Calculated properties

compound & space group & method & result & observed \\
\hline
hexagonal Tc$_2$B$_2$C & P6$_3$/mmc, no. 194 & r2SCAN & crystal density 8.23 g/cm³; cohesive energy 6.79 eV per atom; total DOS at the Fermi energy 0.233 per eV per atom & - \\
rhombohedral NaICl$_2$ & R-3m, no. 166 & r²SCAN+rVV10 & crystal density 2.98 g/cm³; cohesive energy 2.46 eV per atom & - \\
orthorhombic CaPt & Cmcm, no. 63 & r2SCAN & crystal density 8.56 g/cm³; E$_{hull}$ (compound itself excluded from the hull) 33 meV/atom; cohesive energy 4.82 eV per atom; total DOS at the Fermi energy 0.13 per eV per atom & - \\
orthorhombic iron tetraphosphide & C222$_1$, no. 20 & r2SCAN & crystal density 4.24 g/cm³; E$_{hull}$ (compound itself excluded from the hull) 27 meV/atom; cohesive energy 3.97 eV per atom & density = 4.22 g/cm³ (orthorhombic high-pressure (p), 298 K, X-ray density) \\
hexagonal NaPbLaCl$_6$ & P-6, no. 174 & r²SCAN+rVV10 & crystal density 4.42 g/cm³; cohesive energy 4.05 eV per atom & - \\
monoclinic LiMg$_4$AlP$_4$ & C2/m, no. 12 & LAK & crystal density 2.31 g/cm³ & - \\
rhombohedral PbHf$_2$N$_3$ & R-3m, no. 166 & r²SCAN+rVV10 & crystal density 11.30 g/cm³; E$_{hull}$ (compound itself excluded from the hull) 77 meV/atom; cohesive energy 6.58 eV per atom; total DOS at the Fermi energy 0.08 per eV per atom & - \\
KNi2AlO6 & P-31m & PBEsol & crystal density 3.58 g/cm³ & - \\
monoclinic Nd$_4$As$_5$Te$_3$ & Pm, no. 6 & r²SCAN+rVV10 & crystal density 7.08 g/cm³; E$_{hull}$ (compound itself excluded from the hull) 53 meV/atom; total DOS at the Fermi energy 0.24 per eV per atom & - \\
monoclinic Mg$_2$Zn$_3$Si$_4$P$_9$ & C2, no. 5 & r2SCAN & crystal density 2.96 g/cm³; cohesive energy 3.56 eV per atom; total DOS at the Fermi energy 0.198 per eV per atom & - \\
tetragonal CaThSe$_2$ & I4$_1$/amd, no. 141 & r2SCAN & crystal density 6.87 g/cm³; cohesive energy 5.20 eV per atom; total DOS at the Fermi energy 0.446 per eV per atom & - \\
orthorhombic RbAlTiO$_4$ & Pna2$_1$, no. 33 & r2SCAN & crystal density 3.12 g/cm³; E$_{hull}$ (compound itself excluded from the hull) 0 meV/atom; cohesive energy 5.97 eV per atom & - \\